Calculated properties

r2SCAN+rVV10 run on La2MgAlTe5 [Cmc2_1] finished: average Bader charge of La = 1.65 e, average Bader charge of Mg = 1.63 e, average Bader charge of Al = 1.91 e, average Bader charge of Te = -1.37 e
r²SCAN run on Au3AlSn [C2/m] finished: average Bader charge of Au = -0.93 e, average Bader charge of Al = 1.99 e, average Bader charge of Sn = 0.79 e
r²SCAN run on Ba2Mg3Ga2 [C2/m] finished: average Bader charge of Ba = 1.05 e, average Bader charge of Mg = 0.91 e, average Bader charge of Ga = -2.42 e
r²SCAN run on LuRhIn [Pnma] finished: average Bader charge of Lu = 1.61 e, average Bader charge of Rh = -1.59 e, average Bader charge of In = -0.02 e
r2SCAN+rVV10 run on La2SbTe [Pmmn] finished: average Bader charge of La = 1.55 e, average Bader charge of Sb = -1.70 e, average Bader charge of Te = -1.40 e
r²SCAN run on La3Pt2Ge4 [C2/m] finished: average Bader charge of La = 1.52 e, average Bader charge of Pt = -1.31 e, average Bader charge of Ge = -0.48 e
r2SCAN+rVV10 run on LaYSe2 [R-3m] finished: average Bader charge of La = 1.45 e, average Bader charge of Y = 1.75 e, average Bader charge of Se = -1.60 e
r2SCAN+rVV10 run on C16H15NO2S [P-1] finished: average Bader charge of C = 0.15 e, average Bader charge of H = 0.03 e, average Bader charge of O = -1.16 e, average Bader charge of N = -1.33 e, average Bader charge of S = 0.78 e
r2SCAN+rVV10 run on C13H9FN2O4 [P21] finished: average Bader charge of C = 0.52 e, average Bader charge of H = 0.13 e, average Bader charge of O = -1.20 e, average Bader charge of N = -1.27 e, average Bader charge of F = -0.67 e
r²SCAN run on La3TeO6Cl3 [P6_3/m] finished: average Bader charge of La = 2.21 e, average Bader charge of Te = 3.29 e, average Bader charge of Cl = -0.75 e, average Bader charge of O = -1.28 e
r²SCAN run on YAu [Cmcm] finished: average Bader charge of Y = 1.74 e, average Bader charge of Au = -1.74 e
r²SCAN run on Ta5NbRu4 [C2/m] finished: average Bader charge of Ta = 0.80 e, average Bader charge of Nb = 0.93 e, average Bader charge of Ru = -1.23 e
r2SCAN+rVV10 run on PuP2O6F2 [C2/m] finished: average Bader charge of Pu = 2.72 e, average Bader charge of P = 3.92 e, average Bader charge of O = -1.48 e, average Bader charge of F = -0.84 e
r²SCAN run on Nb2V3B6 [Cmmm] finished: average Bader charge of Nb = 1.11 e, average Bader charge of V = 1.12 e, average Bader charge of B = -0.93 e
r2SCAN+rVV10 run on HgAs2Cl6 [C2/c] finished: average Bader charge of Hg = 0.17 e, average Bader charge of As = 1.32 e, average Bader charge of Cl = -0.47 e
r2SCAN+U run on perovskite YbNiO3 [P2_1/c] finished: average Bader charge of Yb = 2.18 e, average Bader charge of Ni = 1.43 e, average Bader charge of O = -1.20 e
r2SCAN+rVV10 run on Rb2Ba(SeO3)2 [R-3m] finished: average Bader charge of Rb = 0.88 e, average Bader charge of Ba = 1.66 e, average Bader charge of Se = 1.99 e, average Bader charge of O = -1.23 e
r²SCAN run on Ti4CNS2 [P-3m1] finished: average Bader charge of Ti = 1.63 e, average Bader charge of C = -2.03 e, average Bader charge of N = -1.90 e, average Bader charge of S = -1.30 e
r²SCAN run on Sc2AuZn3 [Fmmm] finished: average Bader charge of Sc = 1.58 e, average Bader charge of Au = -1.60 e, average Bader charge of Zn = -0.52 e
r²SCAN run on NdCoGe2 [Cmcm] finished: average Bader charge of Nd = 1.54 e, average Bader charge of Co = -0.44 e, average Bader charge of Ge = -0.55 e
r2SCAN+U run on CuCoAlO4 [P4_122] finished: average Bader charge of Cu = 1.39 e, average Bader charge of Co = 1.40 e, average Bader charge of Al = 2.58 e, average Bader charge of O = -1.35 e
r²SCAN run on CrSbSe [P2_13] finished: average Bader charge of Cr = 0.98 e, average Bader charge of Sb = -0.12 e, average Bader charge of Se = -0.85 e
r²SCAN run on Sc2ZrPdO [P4/mmm] finished: average Bader charge of Sc = 1.44 e, average Bader charge of Zr = 1.29 e, average Bader charge of Pd = -2.59 e, average Bader charge of O = -1.59 e
r²SCAN run on BaRh2Al3 [Cmcm] finished: average Bader charge of Ba = 1.12 e, average Bader charge of Rh = -2.60 e, average Bader charge of Al = 1.36 e